DD-RSH-CAM with spin-orbit coupling predicts that RbBaZrNbO6 (R-3m) has a theoretical band gap of 4.71 eV.
r2SCAN+rVV10 gives Sc2BiO (P4/nmm) a shear modulus of 40 GPa and a Young's modulus of 106 GPa.
DFT-r2SCAN gives the (001) surface of PdPtBi2Sb2 (P21) a surface energy of 0.63 J/m2.
r2SCAN+U gives KAg23Ni7AuF48 (P-1) a formation energy of -1.55 eV/atom.
DFT-r2SCAN gives LuV6S8 (P-3m1) a volume of 17.4 Å³/atom.
r2SCAN+rVV10 gives silver at an interstitial site (Ag_{i}) in MgHfSe3 (Fddd) a change of the cell's net moment with one Ag atom added of 0.00 μB.
r2SCAN+D4 gives Sb2TeSe2 (Pnma) a net magnetic moment of 0.00 μB/atom.
r2SCANh gives Zn8TlAl7As8S8 (R3m) a net magnetic moment of 0.00 μB/atom.